r2SCAN+rVV10 run on one Nb atom on substrate-free monolayer 1H-WS₂ with a W-centred vacancy including three of its first-shell S atoms (cut from the top face), at the energy maximum along the penetration reaction coordinate finished: vertical displacement from the sheet midplane, upward positive = 0.30 Å, electrons lost by Nb according to Bader charge analysis = 1.30 e, Hirshfeld atomic spin moment, Nb = 0.11 Bohr magnetons, total spin moment of the cell = 1 Bohr magnetons, shortest Nb-S distance = 2.43 Å, shortest Nb-W distance = 2.71 Å